Computed values

Task: estimate the PBEsol+U result for WTiO<sub>4</sub> [I-4m2] (-1% biaxial strain in the (001) plane).
Answer: volume 11 Å³ per atom

Experimentally, unstrained Ga (face-centred orthorhombic, Cmce) has a density of 5.91 g/cm³ (293 K).
Q: What does DFT (r2SCAN) give for Ga [I-43d] (+0.5% biaxial strain in the (111) plane)?
A: The lattice constant a is 5.980 Å, the density is 6.497 g/cm³, the mean distance to the nearest neighbour is 2.776 Å and the strain normal to the (111) plane is -0.927 %.

Task: estimate the PET-OMat-S (machine-learned potential) result for W<sub>4</sub>Cr [R-3m] (-1% biaxial strain in the (11-20) plane).
Answer: volume 15 Å³ per atom

Task: estimate the DFT-PBE result for In<sub>3</sub>PSb<sub>2</sub> [I-4m2] (+1% biaxial strain in the (001) plane).
Answer: lattice constant a 4.581 Å, lattice constant c 19.00 Å, density 5.154 g/cm³, mean distance to the nearest neighbour 2.758 Å, shortest distance from In to its first shell of neighbours 2.670 Å and longest distance from In to its first shell of neighbours 2.846 Å

Task: estimate the DFT-PBEsol result for Ni6Ge2P [P-62m] (at 6 GPa).
Answer: calculated band gap 0.0 eV

Q: What does GW (G0W0@PBE) give for SnGeTe<sub>2</sub> [Cm] (remark: doubtful: the step to a band edge, which was taken from another method's bands, may not hold here)?
A: The calculated band gap is 0.3 eV.

Task: estimate the B3PW91 result for Al<sub>2</sub>PSb [P-4m2].
Answer: calculated band gap 1.7 eV

Task: estimate the PET-OMat-S (machine-learned potential) result for YbPd<sub>2</sub>Pb<sub>2</sub> [I4/mmm] (remark: doubtful: it relaxed to a cell whose proportions differ from the given one's by over 8%; without LO-TO splitting).
Answer: highest zone-center phonon frequency 166 cm⁻¹

Task: estimate the DFT (r2SCAN) result for Ta<sub>2</sub>AsP [P-6m2].
Answer: volume 17 Å³ per atom

Task: estimate the rev-vdW-DF2 result for AlP2N3 [C2/m] (-1% biaxial strain in the (001) plane).
Answer: volume 12 Å³ per atom

Task: estimate the DFT-PBEsol result for GaAlAsSb [P3m1] (+2% biaxial strain in the (0001) plane).
Answer: lattice constant a 4.243 Å, lattice constant c 6.806 Å, density 4.590 g/cm³, mean distance to the nearest neighbour 2.536 Å, shortest distance from Al to its first shell of neighbours 2.550 Å and longest distance from Al to its first shell of neighbours 2.674 Å

Experimentally, Mo3Si (Pm-3n) has a density of 8.8 g/cm³ (cubic) and a = 4.89 Å (cubic).
Task: estimate the DFT-PBE result for A15 Mo3Si [Pm-3n].
Answer: density 8.874 g/cm³, mean distance to the nearest neighbour 2.527 Å, lattice constant a 4.908 Å and mean distance from the Mo site to its 14 nearest neighbours 2.852 Å

Q: What does HSE06@PBE give for Y<sub>3</sub>TaO<sub>7</sub> [Cmme]?
A: The calculated smallest direct gap is 3.689 eV.

Task: estimate the DFT-PBE result for a sheet of InI (+1% uniaxial strain in its plane, at right angles to a shortest lattice vector, other dimensions held).
Answer: electron affinity 2.8 eV

Measurements on Ti0.5Si0.5O2 (alloy) find a static permittivity of 23 (sol-gel film calcined at 600 C, 0.5 kHz to 13 MHz, approximate).
Q: What does DFT-PBEsol give for TiSiO<sub>4</sub> [Cmmm] (-1.5% biaxial strain in the (010) plane) (remark: doubtful)?
A: The static dielectric constant is 45.

Q: What does WC give for La<sub>2</sub>ScAlO<sub>6</sub> [Pm]?
A: The mean electron effective mass is 0.64 electron masses.